Computed values

Formula, Space group, Case, Theory, Result
TiNi2Sn, Fm-3m, at 2 GPa, PBEsol, C44 83.81 GPa; Poisson's ratio (Voigt–Reuss–Hill average) 0.388
KNbO2, P63/mmc, -, PET-OMAD-S (machine-learned potential), C44 67.31 GPa; Poisson's ratio (Voigt–Reuss–Hill average) 0.244; polycrystalline longitudinal sound velocity 6.889 km s⁻¹; polycrystalline shear wave velocity 4.009 km s⁻¹; Debye temperature (elastic) 571.7 K
chalcopyrite AlCuSe2, -, -, PET-OMAD-S (machine-learned potential), C44 37.92 GPa; Γ-point frequency of the computational cell's topmost phonon branch 353.6 cm⁻¹; Poisson's ratio (Voigt–Reuss–Hill average) 0.332; polycrystalline longitudinal sound velocity 4.671 km s⁻¹; polycrystalline shear wave velocity 2.344 km s⁻¹; Debye temperature (elastic) 282.3 K
KScO2, R-3m, -, PET-OMAD-S (machine-learned potential), C44 45.57 GPa; Poisson's ratio (Voigt–Reuss–Hill average) 0.241; polycrystalline longitudinal sound velocity 7.223 km s⁻¹; polycrystalline shear wave velocity 4.222 km s⁻¹; Debye temperature (elastic) 586.4 K